Simulation summary

## TaCo3 in R-3m, no. 166, (0001) facet, slab thickness = 16.4 Å
EAM (force field) results
surface energy γ: 2.03 J/m2

## CoNiAs2 in Pnnm, no. 58, (001) facet, slab thickness = 7.2 Å
PET-OMat-S (machine-learned potential) results
surface energy γ: 1.03 J/m2

## CdZn4S4Te in R3m, no. 160, (010) facet, slab thickness = 4.0 Å
PBEsol results
remark: doubtful: it includes the strain energy of another functional's geometry
surface energy γ: 0.35 J/m2

## fcc nickel, (111) facet, slab thickness = 4.1 Å
WC results
remark: doubtful: it includes the strain energy of another functional's geometry
surface energy γ: 2.25 J/m2
observed: Ni (Fm-3m): mean surface energy = 1.94 J/m² (at melting point, in vacuum, zero creep)

## zinc-blende mercuric selenide, (110) facet, slab thickness = 15.5 Å
PBE results
surface energy γ: 0.14 J/m2

## HfNbNO3 in P21, no. 4, (100) facet, slab thickness = 9.9 Å
PET-OMat-S (machine-learned potential) results
surface energy γ: 1.17 J/m2

## rutile stannic oxide in P42/mnm, no. 136, (110) facet, slab thickness = 6.7 Å
PBEsol results
surface energy γ: 1.04 J/m2

## pyrite-type palladium diantimonide, (111) facet, slab thickness = 11.2 Å
PBEsol results
surface energy γ: 1.02 J/m2

## β-silicon nitride, (0001) facet, slab thickness = 7.3 Å
r2SCAN results
remark: doubtful: it includes the strain energy of another functional's geometry
surface energy γ: 3.04 J/m2
observed: Si3N4 (phase not stated): mean surface energy = 1.8 J/m² (clean powder surface)

## Cd3S2Te in P-3m1, no. 164, (11-20) facet, slab thickness = 6.0 Å
PBE results
surface energy γ: 0.51 J/m2

## chalcopyrite copper aluminum telluride, (110) facet, slab thickness = 8.6 Å
PBEsol results
remark: doubtful: it includes the strain energy of another functional's geometry
surface energy γ: 0.41 J/m2

## Ga3AlP3As in Cm, no. 8, (010) facet, slab thickness = 3.9 Å
PET-OMAD-S (machine-learned potential) results
surface energy γ: 0.70 J/m2

## body-centered cubic molybdenum, (111) facet, slab thickness = 6.3 Å
PBE results
remark: doubtful: it includes the strain energy of another functional's geometry
surface energy γ: 3.12 J/m2
observed: Mo (bcc, Im-3m): mean surface energy = 2.2 J/m²

## silver subfluoride (Ag2F) in P-3m1, (10-10) surface, 10.2 Å film
PBE results
surface energy γ: 0.63 J/m2

## AlBN2 in P3m1, no. 156, (11-20) facet, slab thickness = 4.3 Å
PET-OMAD-S (machine-learned potential) results
surface energy γ: 1.49 J/m2

## β-gallium(III) oxide in C2/m, no. 12, (100) facet, slab thickness = 6.0 Å
r2SCAN results
surface energy γ: 0.64 J/m2

## wurtzite cadmium telluride, (10-10) facet, slab thickness = 8.1 Å
SevenNet-0+D3(BJ) (machine-learned potential) results
surface energy γ: 0.31 J/m2

## WMoSi4 in Cmmm, no. 65, (010) facet, slab thickness = 11.8 Å
AM05 results
remark: doubtful: it includes the strain energy of another functional's geometry
surface energy γ: 2.82 J/m2

## SrNi2Ge2 in I4/mmm, no. 139, (100) facet, slab thickness = 8.4 Å
PET-MAD-S 1.6 (machine-learned potential) results
surface energy γ: 1.08 J/m2

## AlN (aluminum nitride) in F-43m, no. 216, (110) facet, slab thickness = 12.4 Å
PBE+D3 results
remark: doubtful: it includes the strain energy of another functional's geometry
surface energy γ: 2.58 J/m2

## Al6SbAs5 in P31m, no. 157, (10-10) facet, slab thickness = 12.2 Å
PBEsol results
surface energy γ: 0.71 J/m2

## Mg2SnZn3S3Se3 in P31m, no. 157, (10-10) facet, slab thickness = 18.1 Å
PET-OMAD-S (machine-learned potential) results
surface energy γ: 0.26 J/m2

## RuCuAl4 in I422, (100) surface, 9.0 Å film
SevenNet-0 (machine-learned potential) results
surface energy γ: 1.33 J/m2

## Tl3AsSe2S in Cm, (010) surface, 4.8 Å film
PBE results
remark: doubtful: it includes the strain energy of another functional's geometry
surface energy γ: 0.13 J/m2

## InGaO3 in R-3, no. 148, (0001) facet, slab thickness = 4.7 Å
SevenNet-l3i5 (machine-learned potential) results
surface energy γ: 1.10 J/m2

## V2RuCoGe2 in Pmn21, no. 31, (100) facet, slab thickness = 3.8 Å
LDA results
remark: doubtful: it includes the strain energy of another functional's geometry
surface energy γ: 2.15 J/m2

## vacancy-ordered double perovskite cesium hexaiodostannate, (111) facet, slab thickness = 20.9 Å
r2SCAN results
remark: doubtful: it includes the strain energy of another functional's geometry
surface energy γ: 0.07 J/m2

## ZrTiSi2 in P21/m, no. 11, (010) facet, slab thickness = 3.7 Å
MACE-MPA-0 (machine-learned potential) results
surface energy γ: 1.81 J/m2

## In2PSb in R3m, no. 160, (11-20) facet, slab thickness = 8.8 Å
PBE results
remark: doubtful: it includes the strain energy of another functional's geometry
surface energy γ: 0.35 J/m2

## CoCuGe2 in Pmn21, no. 31, (100) facet, slab thickness = 5.2 Å
vdW-DF2 results
remark: doubtful: it includes the strain energy of another functional's geometry
surface energy γ: 0.98 J/m2

## TaWMoSi6 in Fmm2, (100) surface, 9.1 Å film
PBEsol results
surface energy γ: 2.43 J/m2

## CeAsS in P4/nmm, (100) surface, 3.9 Å film
CHGNet 0.3.0 (machine-learned potential) results
surface energy γ: 0.41 J/m2